1. Ba2Mn2Sb2O in No. 194, -1% biaxial strain in the (0001) plane: GGA-PBEsol a 4.599 Å, c-axis length 19.82 Å, mass density 5.894 g/cm³, mean distance to the closest neighbouring atom 2.514 Å, d_min(Ba–first shell) 2.655 Å, distance from Ba to its farthest first-shell neighbor 3.486 Å [experiment: unstrained Ba2Mn2Sb2O (P63/mmc): a = 4.71, c = 20.04 Å]